DFT results

Compound	Case	Functional	Remark	Ground-state partial charge on Ru from Bader analysis [e]	Bader charge on Ru in the core-hole state, including the charge of the hole [e]
clean Ru(0001) surface	surface Ru atom (bonded to 9 Ru, and to Cl and Si of the adsorbate; level with the adsorbate-free surface's top heavy atom) beside reacted SiCl4 (split into Cl3Si (on Ru) and Cl (on Ru)), coverage 0.99 per nm²	r2SCAN on r2SCAN+rVV10 geometries	other products may be lower	0.07	-0.21